Simulation summary

Task: estimate the optB88-vdW result for a neutral Ta-on-Al antisite defect in Ta2Ir2AlSb (space group No. 43) (relative to the pure elements, supercell of 24 atoms) (remark: doubtful: it includes the strain energy of another functional's geometry).
Answer: defect formation energy 3.14 eV

Q: What does r2SCAN+SOC give for the neutral Rh vacancy (next to 3 Ga and 5 Sc) in Sc2Rh3Ga (space group No. 164) (relative to the pure elements, supercell of 36 atoms) (remark: doubtful: it includes the strain energy of another functional's geometry)?
A: The defect formation energy is 1.91 eV.

Task: estimate the hybrid DFT (HSE06) result for the neutral Y vacancy in Y2Pt3CuGe4 (space group No. 115) (relative to the pure elements, supercell of 30 atoms) (remark: doubtful: it includes the strain energy of another functional's geometry).
Answer: defect formation energy 4.60 eV

Task: estimate the PET-OMAD-S (machine-learned potential) result for a neutral Zr-on-Ga antisite in Zr5Ga2Sb (space group Fmmm) (32-atom cell, from the pure elements).
Answer: defect formation energy 2.24 eV

Task: estimate the MACE-MPA-0 (machine-learned potential) result for the neutral Sn vacancy (site 1 of 2) in SnSi2Ge3 (space group No. 6) (relative to the pure elements, supercell of 24 atoms).
Answer: defect formation energy 1.49 eV

Task: estimate the hybrid DFT (HSE06) result for the neutral Si vacancy (site 3 of 7) in Sn5Si7 (space group No. 25) (24-atom supercell, Sn-rich conditions) (remark: doubtful: it includes the strain energy of another functional's geometry).
Answer: defect formation energy 3.01 eV

Q: What does DFT (r2SCAN) give for the neutral Pb vacancy in Pb2CdS3 (space group No. 164) (relative to the pure elements, supercell of 24 atoms)?
A: The defect formation energy is 2.57 eV.

Q: What does MACE-MPA-0 (machine-learned potential) give for a neutral As-on-Nb antisite defect (site 1 of 6) in ordered Ta0.25Nb0.75As0.25P0.75 (space group No. 8) (relative to the pure elements, supercell of 32 atoms)?
A: The defect formation energy is 3.49 eV.

Task: estimate the optB88-vdW result for the neutral Zn vacancy (site 1 of 5) in CdZn5S5Se (space group No. 8) (relative to the pure elements, supercell of 36 atoms) (remark: doubtful: it includes the strain energy of another functional's geometry).
Answer: defect formation energy 3.49 eV

Q: What does DFT-PBEsol give for the neutral Nb vacancy (next to 6 Mo and 2 Rh) in Nb6Mo5Rh (space group No. 12) (relative to the pure elements, supercell of 24 atoms)?
A: The defect formation energy is 4.22 eV.

Task: estimate the hybrid DFT (HSE06) result for the neutral P vacancy (site 1 of 3) in In7P3As4 (space group No. 160) (relative to the pure elements, supercell of 42 atoms) (remark: doubtful: it includes the strain energy of another functional's geometry).
Answer: defect formation energy 3.05 eV

Task: estimate the DFT (LDA) result for a neutral H interstitial defect in SrMgCu2Si2 (space group No. 164) (relative to the pure elements, supercell of 24 atoms) (remark: doubtful: it includes the strain energy of another functional's geometry).
Answer: defect formation energy -0.51 eV